First-principles data

r2SCAN run on V4SnC2As (P-6m2) finished: C11 = 297 GPa, C12 = 102 GPa, C13 = 106 GPa, C33 = 304 GPa, C44 = 91.5 GPa
r2SCAN run on intermetallic AuIn (Cmcm) finished: electric field gradient Vzz at In = 3.51 ×10²¹ V/m², asymmetry parameter η of the In EFG tensor = 0.39, absolute value of eQV_zz/h at the indium nucleus = 65.6 MHz, highest nuclear quadrupole resonance frequency of indium = 10.8 MHz
r2SCAN run on intermetallic Mg2Pd6Cu (P42/mnm) finished: optical absorption per unit volume of a small spherical particle in water between 400 and 700 nm = 19 μm²/μm³, optical absorption per unit volume of a small spherical particle in water between 700 and 1350 nm = 4.9 μm²/μm³
r2SCAN+U run on Sr2CeMnO6 (strontium cerium manganese oxide) (P21/c) finished: maximum sphere-projected spin moment = 2.65 μB, average spin splitting in the highest 1 eV of occupied states = 0.017 eV, average spin splitting in the lowest 1 eV of unoccupied states = 0.005 eV, altermagnetic stabilisation energy, min E_other − min EAM = -0.5 meV per magnetic atom
r2SCAN run on Ca3Rh2Si2 (calcium rhodium silicide) (Pbcm) finished: Ca-3d N(EF) per eV per Ca atom = 0.19, Rh-4d N(EF) per eV per Rh atom = 0.36, Si-3p N(EF) per eV per Si atom = 0.45
r2SCAN+U+rVV10 shifted to the HSE06 gap run on TlCuCoCl4 (I-4) finished: photon energy at which the direct absorption coefficient reaches 1 μm⁻¹ = 2.95 eV, theoretical absorption threshold measured from the band-gap energy = 0.05 eV, photon energy at which the direct absorption coefficient reaches 10 μm⁻¹ = 3.30 eV, absorption coefficient at 589 nm from direct transitions = 0.00 per μm, ideal solar cell efficiency for a 0.5 μm thick absorber with direct absorption only = 5.0 %
r2SCAN+rVV10 run on InGa2UCl8 (P2/m) finished: hole mass 4° off the a-axis = 3.0 mₑ, hole effective mass along the b axis = 4.3 mₑ, hole effective mass at 4° from the c* axis = 16 mₑ
r2SCAN+rVV10 run on Ca4Cu3Sb8 (calcium copper antimonide) (P-4m2) finished: Re(ε) at 633 nm = -7.0, imaginary permittivity ε″ at 633 nm = 6.5
r2SCAN run on Ag2CuBrCl3 (R-3m) finished: magnetic moment on the copper atom = 0.37 μB, magnetic moment on the bromine atom = 0.12 μB, magnetic moment on the chlorine atom = 0.08 μB
r2SCAN+rVV10 run on La3NTeSe (P21/m) finished: optical absorption per unit volume of a small spherical particle in water between 400 and 700 nm = 11 μm²/μm³, optical absorption per unit volume of a small spherical particle in water between 700 and 1350 nm = 17 μm²/μm³
r2SCAN run on AgGa5Al6 (C2/m) finished: mean net atomic charge of Ag from Bader analysis = -0.71 e, mean net atomic charge of Ga from Bader analysis = -0.46 e, mean net atomic charge of Al from Bader analysis = 0.51 e
r2SCAN+rVV10 run on La2YMgO (lanthanum yttrium magnesium oxide) (P4/mmm) finished: electric field gradient Vzz at La = -8.09 ×10²¹ V/m², asymmetry parameter η of the La EFG tensor = 0.40, absolute value of eQV_zz/h at the lanthanum nucleus = 40.3 MHz, highest nuclear quadrupole resonance frequency of lanthanum = 8.50 MHz, electric field gradient Vzz at Y = -10.8 ×10²¹ V/m², asymmetry parameter η of the Y EFG tensor = 0.00
r2SCAN run on ordered Fe3Ge0.5Si0.5 (P4/mmm) finished: electron occupation of the 3p subshell per silicon atom = 3.3, occupied Si 3p band centre relative to EF = -4.76 eV
r2SCAN+rVV10 run on CaLa3S4 (calcium lanthanum sulfide) (Pm-3m) finished: electron occupation of the 5d subshell per lanthanum atom = 2.1, electron occupation of the 4f subshell per lanthanum atom = 0.2, occupied La 4f band centre relative to EF = -2.74 eV, electron occupation of the 3p subshell per sulfur atom = 4.7, occupied S 3p band centre relative to EF = -4.69 eV
HSE06 run on LiAcOI2 (P4/nmm) finished: theoretical min. direct gap = 4.26 eV, theoretical band gap including spin-orbit coupling = 3.91 eV, theoretical direct gap Eg,dir with spin-orbit coupling included = 3.91 eV
r2SCAN run on intermetallic Ca2Pt2Zn (C2/c) finished: 450 nm reflectance = 44 %, 550 nm reflectance = 47 %, 633 nm reflectance = 49 %, 650 nm reflectance = 49 %
r2SCAN run on AgAuO2 (silver gold oxide) (P21/c) finished: VB1–VB2 splitting = 0.43 eV
r2SCAN run on intermetallic WRh2Zn2 (Cmmm) finished: electron occupation of the 5d subshell per tungsten atom = 4.8, occupied W 5d band centre relative to EF = -3.03 eV, electron occupation of the 4d subshell per rhodium atom = 8.4, occupied Rh 4d band centre relative to EF = -2.92 eV, electron occupation of the 3d subshell per zinc atom = 10, occupied Zn 3d band centre relative to EF = -7.34 eV
r2SCAN+rVV10 run on SrP4 (strontium phosphide) (P21/c) finished: bulk modulus K = 49 GPa
r2SCAN run on BaGa2AlGe (Imm2) finished: electronic density of states at the Fermi level N(EF) = 0.26 per eV per atom
r2SCAN run on intermetallic Pt5Sn (R32) finished: cell volume per atom = 16 Å³/atom
r2SCAN with spin–orbit coupling run on BiSI (P21/m) finished: energy separation of the spin-split valence bands = 0.00 meV, coefficient α of the SOC-induced valence-band spin splitting = 0.00 eV Å, conduction-band spin splitting = 0.00 meV, spin-splitting coefficient α for conduction electrons = 0.00 eV Å
r2SCAN run on K3In3RuO8 (potassium indium ruthenium oxide) (R-3m) finished: absolute difference between majority- and minority-spin VBM energies = 0.65 eV, E_CBM(opposite spin) − E_CBM = 1.11 eV
r2SCAN run on SrPtWO6 (strontium platinum tungsten oxide) (P312) finished: ΔHf = -2.0 eV/atom
HSE06 run on Au3Ga2Te4 (C2/c) finished: theoretical band gap including spin-orbit coupling = 0.00 eV
r2SCAN run on ordered Hf0.5Zr0.5Si (Amm2) (remark: metallic, and in good metals electrons carry most of the heat) finished: κel at 300 K from the Wiedemann–Franz relation = 57 W m-1 K-1, bulk-to-shear modulus ratio = 1.55, longitudinal acoustic velocity = 6.07 km s⁻¹, sound velocity vT (shear mode) = 3.58 km s⁻¹, average acoustic velocity = 3.96 km s⁻¹, ΘD = 457 K, amorphous limit of the lattice thermal conductivity = 1.1 W m-1 K-1
r2SCAN run on LiBeAsO4 (I-4) finished: in-plane (ab) electron effective mass = 0.63 mₑ, effective mass of electrons along the crystallographic c axis = 0.54 mₑ
r2SCAN run on Ba3CaTiWO9 (P63mc) finished: mean Ba Bader volume = 23.5 Å3, mean Ca Bader volume = 10.8 Å3, mean Ti Bader volume = 7.0 Å3, mean W Bader volume = 8.4 Å3, mean O Bader volume = 14.2 Å3
r2SCAN run on intermetallic Ag2Zn8Al3 (P2/m) finished: unscreened Drude plasma energy = 6.48 eV, minimum unscreened plasma energy over polarizations = 5.21 eV, lowest plasmon energy ħω_pl = 12.14 eV, localised surface plasmon Q factor (−ε1/ε2) for 633 nm light = 0.83, fraction of incident sunlight absorbed by an opaque specimen = 20 %, T_lum (film thickness 10 nm) = 13 %
r2SCAN run on Mg3ZnGa12 (P4/mmm) finished: electronic density of states at the Fermi level N(EF) = 0.31 per eV per atom
HSE06 run on KSmSiSe4 (P21) (remark: 4f levels left out) finished: theoretical min. direct gap = 3.09 eV
r2SCAN run on La3Au4In2 (C2/m) finished: optical absorption per unit volume of a small spherical particle in water between 400 and 700 nm = 24 μm²/μm³, optical absorption per unit volume of a small spherical particle in water between 700 and 1350 nm = 5.7 μm²/μm³